Computed values

HSE06 + SOC gives conduction electrons in I3La (Cmcm) a Seebeck coefficient at 900 K (doping 1e+18 per cm³) of -642 μV/K, a Seebeck coefficient at 900 K (doping 1e+19 per cm³) of -444 μV/K, a Seebeck coefficient at 900 K (doping 1e+20 per cm³) of -250 μV/K and a Seebeck coefficient at 900 K (doping 1e+21 per cm³) of -95 μV/K.